DFT results

At the r2SCAN with spin–orbit coupling level, RaYF5 in C2/c, no. 15 shows an electronic band gap at the r2SCAN+SOC level of 7.78 eV.

At the r2SCAN with spin–orbit coupling level, YBi3Te6 in P21/m, no. 11 shows an electronic band gap at the r2SCAN+SOC level of 0.00 eV.

At the r2SCAN with spin–orbit coupling level, K3Ca2PaSe6 in C2/m, no. 12 shows an electronic band gap at the r2SCAN+SOC level of 1.92 eV.

According to r2SCAN with spin–orbit coupling, KC6HO4Cl2·2H2O in P21/c, no. 14 has an electronic band gap at the r2SCAN+SOC level of 1.55 eV.

According to r2SCAN with spin–orbit coupling, Ca2Bi2O2Se3 in C2/m, no. 12 has an electronic band gap at the r2SCAN+SOC level of 0.79 eV.

According to r2SCAN with spin–orbit coupling, BaMgSn in Pnma, no. 62 has an electronic band gap at the r2SCAN+SOC level of 0.08 eV.

According to r2SCAN with spin–orbit coupling, CdAlBiTe in R3m, no. 160 has an electronic band gap at the r2SCAN+SOC level of 0.00 eV.

At the r2SCAN with spin–orbit coupling level, Tl3Bi2Cl9 in P321, no. 150 shows an electronic band gap at the r2SCAN+SOC level of 2.35 eV.

According to r2SCAN with spin–orbit coupling, LiMgF3 in R3c, no. 161 has an electronic band gap at the r2SCAN+SOC level of 8.74 eV.

At the r2SCAN with spin–orbit coupling level, BiScWO6 in P-31c, no. 163 shows an electronic band gap at the r2SCAN+SOC level of 1.57 eV.

At the r2SCAN with spin–orbit coupling level, YGaF6 in Fm-3m, no. 225 shows an electronic band gap at the r2SCAN+SOC level of 7.60 eV.

At the r2SCAN with spin–orbit coupling level, C14H15BrN2O2 in C2, no. 5 shows an electronic band gap at the r2SCAN+SOC level of 3.03 eV.